First-principles data

Pt7Al3O6 in P-3m1 by r2SCAN → ΔEf -1.61 eV atom⁻¹
SrYTi2O6 in Pc by r2SCAN+U → ΔEf -3.50 eV atom⁻¹
W3B2 in C2/m by r2SCAN → ΔEf -0.21 eV atom⁻¹
Pt2HfS6 in P-31m by r2SCAN+rVV10 → ΔEf -0.81 eV atom⁻¹
PtSnO4 in Pmn2_1 by r2SCAN → ΔEf -1.23 eV atom⁻¹
BiSbB6O12 in P2 by r2SCANh → ΔEf -2.30 eV atom⁻¹
CsPaO3 in Pm-3m by r2SCAN → ΔEf -3.30 eV atom⁻¹
LiAgSc2S4 in Imma by r2SCAN → ΔEf -1.70 eV atom⁻¹
ordered PbZr0.5Ti0.5O3 in R3m by HSE06 → ΔEf -2.44 eV atom⁻¹
LiPd2P in Fm-3m by r2SCAN → ΔEf -0.51 eV atom⁻¹
Ca3SbBO3 in P6_3/mmc by r2SCAN → ΔEf -2.60 eV atom⁻¹
ScInMoO6 in Pnc2 by r2SCAN → ΔEf -2.50 eV atom⁻¹
Sr6Ca2MgTe9 in P-3m1 by r2SCAN → ΔEf -1.88 eV atom⁻¹
KNi2CoO6 in P1 by r2SCAN+U → ΔEf -1.05 eV atom⁻¹
LaSbS4 in Pc by HSE06 → ΔEf -1.06 eV atom⁻¹
Zr3TiPt4 in P1 by PBEsol → ΔEf -1.03 eV atom⁻¹
ordered CdGe0.5Si0.5P2 in I-4 by r2SCAN → ΔEf -0.23 eV atom⁻¹
K2ThCl6 in Pbcn by r2SCAN+rVV10 → ΔEf -2.50 eV atom⁻¹
KLaTe2 in R-3m by r2SCAN+rVV10 → ΔEf -1.75 eV atom⁻¹
CdZrTe2I2 in P-3m1 by r2SCAN+D4 → ΔEf -0.88 eV atom⁻¹
Ti8CN7 in Fm-3m by r2SCAN → ΔEf -1.85 eV atom⁻¹
CsPrZnSeS2 in Cmcm by r2SCAN+rVV10 → ΔEf -1.69 eV atom⁻¹
InGeSe in R-3m by r2SCAN → ΔEf -0.45 eV atom⁻¹
ordered Hf2BeGe0.5Si0.5Te in Imm2 by r2SCAN+rVV10 → ΔEf -0.78 eV atom⁻¹
Cu2Sc2Ge4O13 in P2_1/m by r2SCAN+U → ΔEf -2.20 eV atom⁻¹
Cu3Ge15O26 in Cm by r2SCAN → ΔEf -1.57 eV atom⁻¹
NaZnSb in Pbca by r2SCAN → ΔEf -0.41 eV atom⁻¹
Sr5Cu2O8 in P4/mnc by r2SCANh → ΔEf -2.07 eV atom⁻¹
BC8 C by r2SCANh → ΔEf 0.83 eV atom⁻¹ [lab value: C (diamond, Fd-3m): formation enthalpy = 1.9 kJ/mol (298 K, calorimetry)]
YBi3Mn4O14 in R32 by r2SCAN+U → ΔEf -1.94 eV atom⁻¹
MgRhB in Fddd by r2SCAN → ΔEf -0.36 eV atom⁻¹
Tl2Pb2O3 in I2_13 by r2SCAN → ΔEf -0.95 eV atom⁻¹